Simulation summary

clean Mo(110) vs. amorphous SiO2 with 4.1 OH/nm², initial uptake of bis(tert-butylimido)bis(dimethylamido)molybdenum after the inhibitor acetic acid (100 Pa; a full layer wherever it stays), partial pressure of the precursor: 10 Pa; transition-state theory on rev-vdW-DF2//r2SCAN+rVV10 (no better than guessing on published processes) (remark: this method missed its lab check on sticking probabilities; first steps on ideal surfaces, not a film's selectivity; one patch of a glass that a learned potential made; the slab has a lower form; this approach missed its lab check on selectivity; uptake on SiO2 is rough); decadic logarithm of the uptake rate ratio r(Mo(110))/r(SiO2) at 150 °C -9.4